Calculated properties

crystal; case; method; remark; result
amorphous phase of InGaZnO4 (270 K/ps quench); "O atom (bonded to 1 In, 1 Ga and 1 Zn; 2.68 Å from the defect) at an O vacancy holding two H (charge 0; as two H on metals; the missing O was bonded to 2 Ga and 1 Zn; nearest metals Zn at 1.8 Å, Ga at 2.0 Å, Ga at 2.2 Å, In at 3.6 Å and Zn at 3.7 Å)"; HSE06 on r2SCAN geometries; "such values missed their lab check; a learned potential made the glass; includes a lasting rearrangement of the glass"; ¹⁷O quadrupole coupling C_Q (eQV_zz/h) 5.09 MHz
a-HfO2 (6.7 OH/nm²); reaction O-H* + IMe → O* and (IMe·H)* (IMe = 1,3-dimethylimidazol-2-ylidene), 1.19 nm² slab cell, gas phase at 10 Pa; transition-state theory on HSE06-D3(BJ)//r2SCAN+rVV10; "r2SCAN+rVV10 missed its lab check on sticking probabilities; no saddle was found; one patch of a glass that a learned potential made; the product can fall back, so it assumes a further step that takes 1 s"; "lg(r_net / s⁻¹) per site, competing pathways excluded, T = 150 °C -3.1; lg(r_net / s⁻¹) per site, competing pathways excluded, T = 250 °C -2.4; lg(r_net / s⁻¹) per site, competing pathways excluded, T = 350 °C -2.3; lg(r_net / s⁻¹) per site, competing pathways excluded, T = 450 °C -3.5"
breaking in water of the tungsten–oxygen bond of WO2(OH)-OWO2OH, a cluster mimicking WO3, by NH2OH binding through its own oxygen; plus 3 explicit H2O, etchant conc. 1 M, route beginning with attachment of the incoming group to the metal; ωB97M-V/SMD//B3LYP-D4; "this method missed its lab check; the change with temperature is unreliable; rough, as its top isn't a saddle; B3LYP-D4 and ωB97M-V disagree, so the saddle may be misplaced; the metal has fewer neighbors than in many solids, so may react far more easily than its film; the metal may hold too few waters; ωB97M-V's barriers on metals are below measured ones; forms with a further bridge, which can be much lower, were left out"; "overall free-energy barrier ΔG‡ (80 °C, largest climb from the reactants or any earlier minimum) 72.9 kJ mol⁻¹; log10(k_Eyring/s⁻¹) per bond at 80 °C with 1 mol/L etchant 2.1"
gas-phase reaction BMe3(NHMe2) → BMe3 + HNMe2; -; a collision-limit estimate on PBE0-D3(BJ); not checked against measurements; "upper bound on log10(k∞/s⁻¹) at 200 °C 11.4; upper bound on log10(k∞/s⁻¹) at 300 °C 12.8"
isolated system of one neutral beryllium atom and one neutral tellurium atom; lowest-lying state found, classical elastic scattering, repulsive part of the interaction, vs. relative kinetic energy; scalar-relativistic CCSD(T); not checked against measurements; "σm at 100 eV 2.56 Å²; σm at 300 eV 1.38 Å²; σm at 1000 eV 0.614 Å²; σm at 3000 eV 0.252 Å²"
CCHCHCHCHCC* → CCHCHCCHCC* + H* on Ru(10-15); -; optB88-vdW//rev-vdW-DF2; the same calculation in rev-vdW-DF2 missed its lab check; barrier height from the adsorbed reactant to the transition state 0.70 eV
AlMe3 adsorbed on Ge(111), with one H on each top Ge atom; coverage 0.80 per nm², intact; RPBE-D3//r2SCAN+rVV10; not checked against measurements; E_ads (vs. ½ Al2Me6) -0.04 eV
a 4-atom W cluster on α-cristobalite SiO2(101) with 4.9 F per nm²; lowest heaped or upright form; r2SCAN+rVV10; -; "shortest W-W bond length in the cluster 2.24 Å; shortest distance to a surface O atom 2.15 Å; cluster charge by Bader (QTAIM) partitioning 0.92 e; sum of the Hirshfeld spin moments of the cluster atoms 0.1 μ_B; cluster–substrate binding energy excluding the relaxation of the detached cluster (positive = bound) 1.92 eV"